Simulation summary

DFT (r2SCAN) predicts that a h-W2N3(0001) slab has a vacuum work function of 7.2 eV.